Calculated properties

Task: estimate the r2SCAN+rVV10 result for PbSe(111) on a MoSe<sub>2</sub>(0001) substrate.
Answer: work of separation 0.27 J/m², shortest distance across 3.33 Å and interface dipole -0.17 eV

Q: What does r2SCAN+rVV10 give for Mo(110) on ZrO2-ended BaZrO3(001) (cubic perovskite structure) (remark: this method failed a lab check: a work of adhesion's change between two substrates)?
A: The work of separation is 1.63 J/m², the work of adhesion (at most twice the metal's surface energy) is 1.63 J/m² and the contact angle is 121 degrees.

Q: What does r2SCAN+rVV10 give for InGaSb<sub>2</sub>(100) [zincblende (110)] on a ZnTe(110) substrate?
A: The work of separation is 1.00 J/m², the shortest distance across is 2.60 Å and the interface dipole is -0.12 eV.

Q: What does r2SCAN+rVV10 give for R-3m PtCoO2(01-12) on I4/mmm MoSi2(101)?
A: The work of separation is 2.61 J/m², the shortest distance across is 1.72 Å and the contact potential is -0.15 eV.

Q: What does r2SCAN+rVV10 give for Zr<sub>3</sub>O(11-23) on a NbC(100) substrate?
A: The work of separation is 3.62 J/m², the shortest distance across is 2.22 Å and the contact potential is 0.12 eV.

Task: estimate the r2SCAN+rVV10 result for Au(100) on a SnO(001) substrate (remark: this method failed a lab check: work of separation).
Answer: work of separation 1.17 J/m²

Q: What does r2SCAN+rVV10 give for Ru<sub>5</sub>Si<sub>3</sub>(100) on a BaTiSi<sub>3</sub>O<sub>9</sub>(11-20) substrate (remark: this method failed a lab check: work of separation)?
A: The work of separation is 1.57 J/m².

Task: estimate the r2SCAN+rVV10 result for BAs(110) on a Nb<sub>2</sub>O<sub>5</sub>(001) substrate.
Answer: work of separation 0.95 J/m², shortest distance across 1.42 Å and interface dipole -0.23 eV

Q: What does r2SCAN+rVV10 give for Cmcm HfSi2(010) on Fd-3m YNi2(100)?
A: The work of separation is 4.29 J/m², the shortest distance across is 2.24 Å and the contact potential is 0.46 eV.

Task: estimate the r2SCAN+rVV10 result for Zr(10-11) on an YSb(100) substrate.
Answer: work of separation 2.27 J/m², shortest distance across 3.00 Å and contact potential -0.25 eV

Q: What does r2SCAN+rVV10 give for P-3m1 Ag2F(10-10) on Pmc21 AlGaN2(100) [wurtzite (11-20)] (remark: this method failed a lab check: work of separation)?
A: The work of separation is 2.26 J/m².

Task: estimate the r2SCAN+rVV10 result for P4/nmm BaHI(001) on I-42m Cu2HgGeS4(001).
Answer: work of separation 0.23 J/m², shortest distance across 2.79 Å and interface dipole -0.43 eV

Q: What does r2SCAN+rVV10 give for YPd<sub>3</sub>(111) on an In(101) substrate?
A: The work of separation is 2.38 J/m², the shortest distance across is 2.72 Å and the contact potential is 0.18 eV.

Task: estimate the r2SCAN+rVV10 result for Sn(100) on a CdTe(110) substrate (remark: this method failed a lab check: work of separation).
Answer: work of separation 0.42 J/m²

Q: What does r2SCAN+rVV10 give for a film of Rh(111) on Ta<sub>2</sub>O<sub>5</sub>(110) (remark: this method failed a lab check: a work of adhesion's change between two substrates)?
A: The work of separation is 1.46 J/m², the work of adhesion (at most twice the metal's surface energy) is 1.46 J/m² and the contact angle is 117 degrees.

Task: estimate the r2SCAN+rVV10 result for P-421m BaTe3(001) on I4/mmm Ba2ZnN2(001).
Answer: work of separation 0.85 J/m², shortest distance across 2.12 Å and interface dipole 3.00 eV